Computed values

When I-42d AgGaS2(103) on P63/mmc LiNbO2(0001) is calculated with r2SCAN+rVV10 with HSE06 band edges, the valence band offset Ev(AgGaS2) − Ev(LiNbO2) is -0.722 eV and the conduction band offset Ec(AgGaS2) − Ec(LiNbO2) is -0.810 eV.
We ran r2SCAN+rVV10 with HSE06 band edges on CoAl(110) on BaO-ended BaZrO3(001) (cubic perovskite structure) and found that its Schottky barrier Φn is 1.77 eV.
When trigonal Nd2O2Se(0001) grown on hexagonal MoTe2(0001) is calculated with r2SCAN+rVV10 with HSE06 band edges (remark: 4f levels left out), the valence band offset Ev(Nd2O2Se) − Ev(MoTe2) is 0.151 eV and the conduction band offset Ec(Nd2O2Se) − Ec(MoTe2) is 1.93 eV.
We ran r2SCAN+rVV10 on the half-Heusler YNiSb(110)/tetragonal HfO2(100) interface and found that its work of interfacial separation is 1.48 J m-2, its minimum distance across the interface d_min is 2.16 Å and its dipole potential step across the interface is 0.323 eV.
When the fcc Al(111)/perovskite YCrO3(001) interface is calculated with r2SCAN+rVV10 (remark: this method failed a lab check: work of separation), the work of interfacial separation is 1.89 J m-2.
When monoclinic ZnWO4(110) grown on rhombohedral LiCoO2(0001) is calculated with r2SCAN+rVV10 with HSE06 band edges, the valence band offset Ev(ZnWO4) − Ev(LiCoO2) is -1.30 eV and the conduction band offset Ec(ZnWO4) − Ec(LiCoO2) is -1.20 eV.
We ran r2SCAN+rVV10 on monolayer ZrS3 on Td-MoTe2 and found that its work of separation without relaxation is 0.275 J m-2, its interface distance d is 3.37 Å, its work function Φ of the contact is 4.70 eV and its vacuum-level shift ΔE_vac upon sheet adsorption is 0.162 eV.
We ran r2SCAN+rVV10 on the cubic CaO(100)/hexagonal InN(10-10) interface and found that its work of interfacial separation is 1.09 J m-2, its minimum distance across the interface d_min is 2.23 Å and its dipole potential step across the interface is -2.09 eV.
We ran r2SCAN with hybrid band edges on a GaN channel with a Tm0.9Ti0.1O1.55 dielectric (remark: a learned potential made the glass; this method failed a lab check: barrier for electrons; 4f levels left out) and found that its electron injection barrier is 1.36 eV.
When monolayer HfS2 on Mo(100) is calculated with r2SCAN+rVV10 (remark: the sheet didn't stay whole), the work of separation without relaxation is 2.73 J m-2, the interface distance d is 1.60 Å, the work function Φ of the contact is 3.89 eV and the vacuum-level shift ΔE_vac upon sheet adsorption is 1.20 eV.
We ran HSE06 + SOC on the InAs0.5625Sb0.4375/AlSb interface (substrate: InAs0.5625Sb0.4375(001)) (remark: a layer has next to no gap) and found that its conduction band offset Ec(AlSb) − Ec(InAs0.5625Sb0.4375) is 1.18 eV, its valence band offset Ev(InAs0.5625Sb0.4375) − Ev(AlSb) is 0.117 eV, its calculated band gap of InAs0.5625Sb0.4375 is 0.0277 eV and its calculated band gap of AlSb is 1.32 eV.
When a vertical LaOI/WSi2N4 heterostructure of monolayers is calculated with r2SCAN+rVV10 with HSE06 band edges, the conduction band offset Ec(LaOI) − Ec(WSi2N4) is 0.474 eV.